First-principles data

At the DFT-r2SCAN level, the point defect Vac_S in molybdenite (MoS2) (P6_3/mmc) (2H polytype, experimental lattice constants, charge state 0) (remark: the vacancy's electrons may be shared out unevenly) shows a Bader charge of Mo (mean over 3 atoms 2.4 Å from the defect's centre) of 1.09 e, a Bader charge of S (mean over 6 atoms 3.1 Å from the defect's centre) of -0.64 e, a Bader charge of S (one atom 3.2 Å from the defect's centre) of -0.65 e, a Bader charge of S (mean over 3 atoms 3.6 Å from the defect's centre) of -0.62 e, a Bader charge of Mo (mean over 2 atoms 3.9 Å from the defect's centre) of 1.24 e and a Bader charge of Mo (one atom 4.0 Å from the defect's centre) of 1.23 e.

At the r2SCAN+rVV10 level, atomic Cl adsorbed on β-Si3N4(0001) with 6.0 Cl and 6.0 NH per nm² (areal density of adsorbates: 0.67 nm⁻²) shows a deformation energy of the surface of 0.21 eV, an interaction energy of the deformed adsorbate and surface of -0.58 eV, a nonlocal dispersion term of the adsorption energy of -0.15 eV, a zero-point energy change on adsorption of 0.02 eV and a highest harmonic wavenumber of the adsorbate of 160 cm-1.

According to RPBE//rev-vdW-DF2, the reaction AlH2(acac)* → AlH2* + acac* on Mo(110) (acac: acetylacetonate) (remark: DFT didn't follow the whole path) has an activation barrier from the adsorbed reactant of 0.27 eV and an energy of the transition state relative to the gas-phase reactant of -1.17 eV.

At the HSE06 on r2SCAN+rVV10 geometries level, ZrO2, tetragonal, S.G. P42/nmc (epitaxial constraint: polar phase (001), biaxial strain 0%, orientation chosen by lowest energy for this phase) (remark: not checked against measurements) shows a highest filled level relative to the polar Pca21 film's (aligned at the anions) of -0.19 eV and a lowest empty level relative to the polar Pca21 film's (aligned at the anions) of 0.05 eV.

According to RPBE//rev-vdW-DF2, the elementary step Ni(CH2CHCH2)* + * → Ni(CH2CHCH)* + H* on NiSi2(111) with Si termination (remark: the barrier may be too low, as DFT didn't follow the whole path) has an activation barrier from the adsorbed reactant of 1.94 eV.

At the DFT-r2SCAN level, an O atom (neighbours Ga at 1.83 Å (which has 4 O), In at 2.15 Å (3 O), In at 2.21 Å (6 O); 3.85 Å from the defect) at an O vacancy holding one H (charge -1; as H on metal; the missing O was bonded to 1 Ga and 3 Zn; nearest metals Zn at 2.0 Å, Ga at 2.0 Å, In at 2.1 Å, Zn at 2.8 Å and Ga at 2.9 Å) in a-InGaZnO4 model prepared by cooling at 3 K/ps (remark: such values missed their lab check; a learned potential made the glass; metals trap two of the electrons, and in HSE06 such forms are almost never as stable as charge +1) shows a quadrupole coupling C_Q of ¹⁷O of 6.23 MHz and a field-gradient asymmetry η of 0.48.

According to ωB97X-D3(BJ), gaseous SiCl3(OAc)⁻ (doublet, anion of: (acetato)trichlorosilane) has a zero-point energy of 1.541 eV.

According to PBEsol + Boltzmann transport with a constant mean free path, CsCu4S3 (P4/mmm) (r²SCAN geometry) (remark: the same calculation in r2SCAN missed its lab check; so anisotropic that a polycrystal's value can lie far from the mean) has an apparent carrier density from the size of the mean Hall coefficient at 295 K of 0.978 ×10²² cm⁻³ and a Hall mobility at 295 K per nm of mean free path of 2.13 cm²/(V s).

According to LC-ωPBE-D3(BJ)/SMD//B3LYP-D4 with no outer waters, the aqueous conversion of [Cu(C3H6NO2)(H2O)] (distorted T-shaped, singlet, ligand bound by 1 amine N and 1 carboxyl O) to [Cu(C3H6NO2)(H2O)2] (T-shaped, singlet, ligand bound by 1 amine N) (balanced by liquid water; ligand, in any protonation state: L-alaninate) (remark: not checked against measurements) has a standard Gibbs energy change at 25 °C of 19.6 kJ/mol.

According to RPBE on r2SCAN geometries, Fe substituting for Al at the (112) antiphase boundary in RuAl (Pm-3m) (R = 1/2[11-1], after in-plane sliding away from the ideal structure) (remark: not checked against measurements) has a segregation energy (on the site nearest the fault plane, negative if bound) of -0.212 eV.

According to r2SCAN+rVV10, rutile TiO2 with 2 Sb for Ti and 2 N for O in 8 formula units (lowest arrangement found, stress-free, space group Imm2) (remark: not checked against measurements) has a share of O in the valence band edge of 0.47, a share of N in the valence band edge of 0.42, a share of Ti in the valence band edge of 0.09, a share of Ti in the conduction band edge of 0.78, a share of O in the conduction band edge of 0.10 and a share of Sb in the conduction band edge of 0.10.

According to r2SCAN on r2SCAN+rVV10 geometries, a C atom (bonded to 2 H and 2 C; one of 2 alike) of intact adsorbed (benzene)(1,3-cyclohexadiene)ruthenium on pristine Ru(0001) (adsorbed at an areal density of 0.99/nm²) (remark: partly dissociated, with a bond stretched by over 18%; at best metastable, as a reacted form is lower; the hole is probably overscreened in this small cell; a charge-transfer final state, so the main line may lie higher) has a Bader charge of C (with the core hole, counting its charge) of -1.04 e and an adsorbate's gain of Bader electrons with the core hole (which overstates the charge transfer) of 0.81.